Simulation summary

We ran PET-OMAD-S+D3(BJ) (machine-learned potential) on MoSeTe (space group P-3m1, no. 164) (+2% biaxial strain in the (0001) plane) and found that its lowest optical phonon at the zone centre (negative if imaginary) is 34.77 cm⁻¹.

When SnGeTe₂ (space group R-3m, no. 166) (+2.4% biaxial strain in the (0001) plane) is calculated with PBEsol, the lowest optical phonon at the zone centre (negative if imaginary) is -61.71 cm⁻¹.

We ran PET-OMAD-S (machine-learned potential) on YGa₄AlN₆ (space group P3m1, no. 156) and found that its lowest optical phonon at the zone centre (negative if imaginary) is -27.91 cm⁻¹.

When Ag₂HfWO₆ (space group C2, no. 5) is calculated with PET-OMat-S (machine-learned potential), the lowest optical phonon at the zone centre (negative if imaginary) is 65.67 cm⁻¹.

We ran LDA on CdMgTe₂ (space group P3m1, no. 156) and found that its lowest optical phonon at the zone centre (negative if imaginary) is 30.56 cm⁻¹.

We ran rVV10 on PbZnTe₂ (space group P3m1, no. 156) and found that its lowest optical phonon at the zone centre (negative if imaginary) is 16.27 cm⁻¹.

When 4H-Cu (+0.5% uniaxial strain along [11-20]) is calculated with GFN1-xTB (tight binding), the lowest optical phonon at the zone centre (negative if imaginary) is 47.95 cm⁻¹.

We ran PET-OMAD-S (machine-learned potential) on trigonal Te (+1.5% biaxial strain in the (10-10) plane) and found that its lowest optical phonon at the zone centre (negative if imaginary) is 69.19 cm⁻¹.

When ZrCo₆Ge₃Si₃ (space group P-6m2, no. 187) is calculated with MACE-MPA-0 (machine-learned potential), the lowest optical phonon at the zone centre (negative if imaginary) is 21.45 cm⁻¹.

When wurtzite AlAs (-1% biaxial strain in the (10-10) plane) is calculated with PBEsol, the lowest optical phonon at the zone centre (negative if imaginary) is 63.82 cm⁻¹.

When FePdPtNi (space group Pmmm, no. 47) is calculated with PET-OMat-S (machine-learned potential), the lowest optical phonon at the zone centre (negative if imaginary) is 114.1 cm⁻¹.

When CaLa₂Hf (space group P-3m1, no. 164) is calculated with optB88-vdW, the lowest optical phonon at the zone centre (negative if imaginary) is 21.48 cm⁻¹.